DFT results

Q: What does HSE give for O interstitial near the SiO2/Si3N4 interface (0.5 Å into the amorphous SiO2 from interface 2, bonded to 2 Si at charge +2, bonded to 2 Si at charge -2) (remark: one site in one model; shallow levels aren't counted; includes a wider rearrangement of the stack; the defect moves or rebonds away from this site; its depth differs with its charge)?
A: The stable charge with the Fermi level at the VBM of amorphous Si3N4 is 2 e and the stable charge with the Fermi level at the CBM of amorphous Si3N4 is -2 e.